DFT results

Task: estimate the GGA-PBEsol result for the (11-20) surface of CuInSe2 (space group P3m1) (6.1 Å film).
Answer: surface energy γ 0.34 J/m²

Task: estimate the PBE+D3(BJ) result for a neutral vacant Al site (Va<sub>Al</sub>) (next to 1 Al and 3 Se) in Al<sub>2</sub>SeS (space group R3m) (simulation box of 28 atoms) (remark: doubtful: the moment doesn't fit the electron count, so bands are partly filled on this k-mesh).
Answer: M<sub>tot</sub> per cell 0.582 μ_B and largest local spin magnetic moment μ<sub>spin</sub> 0.021 μ_B

Q: What does PBE+D3(BJ) give for a 2D sheet of LiO<sub>4</sub>I (space group I4<sub>1</sub>/a) (5-layer)?
A: The CBM depth below vacuum is 6.85 eV.

Task: estimate the GGA-PBEsol result for SrCaTiRuO6 (space group Pmmm).
Answer: average bond length from Ca to its 12 closest atoms 2.723 Å